Calculated properties

Task: estimate the DFT (r2SCAN) result for Ga₃AuSr (space group #63).
Answer: K_0 69 GPa

Task: estimate the DFT (r2SCAN) result for Ag₃Ti₄ (space group #139).
Answer: K_0 116 GPa

Task: estimate the DFT (r2SCAN) result for Pt₃RuY₄ (space group #123).
Answer: K_0 121 GPa

Task: estimate the DFT (r2SCAN) result for NbHfY₂N₄ (space group #10).
Answer: K_0 230 GPa

Task: estimate the r2SCAN+rVV10 result for BaV2O2F8 (space group P-1).
Answer: K_0 37 GPa

Q: What does DFT (r2SCAN) give for Al₂Ir₂NiCoHf₂ (space group #115)?
A: The K_0 is 199 GPa.

Task: estimate the DFT (r2SCAN) result for MgCa₂SrF₈ (space group #10).
Answer: K_0 84 GPa

Task: estimate the r2SCAN+U result for Cu3Mn(SeO3)4 (space group P-1).
Answer: K_0 65 GPa

Q: What does r2SCAN+U give for FeCr(PO4)2 (space group R3)?
A: The K_0 is 161 GPa.

Task: estimate the DFT (r2SCAN) result for Pd₂RuY₃ (space group #123).
Answer: K_0 102 GPa

Q: What does DFT (r2SCAN) give for AgPt₂Pd₄ (space group #166)?
A: The K_0 is 191 GPa.

Q: What does r2SCAN+rVV10 give for GeNTe (space group C2/m)?
A: The K_0 is 17 GPa.

Q: What does r2SCAN+rVV10 give for CsAgMgS2 (space group Cmme)?
A: The K_0 is 26 GPa.

Q: What does DFT (r2SCAN) give for Ti2TeS2 (space group P21/m)?
A: The K_0 is 48 GPa.

Q: What does DFT (r2SCAN) give for Sc₂Sr₃O₆ (space group #139)?
A: The K_0 is 113 GPa.

Task: estimate the r2SCAN+rVV10 result for ZnCa₂Sb₂ (space group #72).
Answer: K_0 46 GPa

Q: What does DFT (r2SCAN) give for Ga₆Mn₂Hf₃ (space group #59)?
A: The K_0 is 111 GPa.

Task: estimate the DFT (r2SCAN) result for Ba2CrN3 (space group P-1).
Answer: K_0 81 GPa

Task: estimate the DFT (r2SCAN) result for Ti₃C₂Bi (space group #194).
Answer: K_0 144 GPa

Task: estimate the r2SCAN+rVV10 result for Bi₄Au₂Ba (space group #136).
Answer: K_0 59 GPa

Q: What does r2SCAN+rVV10 give for Ca2ZnSbAs (space group P21/m)?
A: The K_0 is 37 GPa.

Task: estimate the r2SCAN+rVV10 result for Tl₂SeBr₂Cl₄ (space group #87).
Answer: K_0 23 GPa

Task: estimate the r2SCAN+rVV10 result for HfBa₂Se₃S (space group #71).
Answer: K_0 57 GPa

Task: estimate the DFT (r2SCAN) result for ZnAu₂Hf (space group #225).
Answer: K_0 154 GPa

Task: estimate the DFT (r2SCAN) result for RhSi (space group #14).
Answer: K_0 193 GPa

Q: What does DFT (r2SCAN) give for W₅As₄ (space group #87)?
A: The K_0 is 184 GPa.

Task: estimate the DFT (r2SCAN) result for Mn₄YSi₂ (space group #65).
Answer: K_0 96 GPa

Task: estimate the DFT (r2SCAN) result for Ti₄C₂S (space group #63).
Answer: K_0 188 GPa

Q: What does DFT (r2SCAN) give for Ba2LaReO6 (space group Fm-3m)?
A: The K_0 is 138 GPa.

Task: estimate the DFT (r2SCAN) result for ZrRhIrSn (space group I-4m2).
Answer: K_0 203 GPa

Q: What does DFT (r2SCAN) give for MnCoCuZn (space group F-43m)?
A: The K_0 is 141 GPa.

Task: estimate the DFT (r2SCAN) result for Li2ZrSe3 (space group C2/m).
Answer: K_0 42 GPa